First-principles data

crystal & space group & system & functional & result \\
\hline
Nb2MnCo3 & P63/mmc, No. 194 & - & rSCAN & DOS within ~0.4 eV of EF 1.186 states/eV per atom; spin polarisation of the electronic states near the Fermi level -3.99 %; maximum site-projected spin moment 2.312 μ_B \\
BaHfNi4Al6 & P6/mmm, No. 191 & -1.2% equibiaxial strain in (0001) & GGA-PBE & DOS within ~0.4 eV of EF 0.570 states/eV per atom \\
TiV2NbO8 & Cmmm, No. 65 & - & GGA-PBEsol & DOS within ~0.4 eV of EF 0.449 states/eV per atom; spin polarisation of the electronic states near the Fermi level 85.00 %; maximum site-projected spin moment 1.294 μ_B \\
Zr2SbSi3 & C2/m, No. 12 & - & GGA-PBE & DOS within ~0.4 eV of EF 0.432 states/eV per atom \\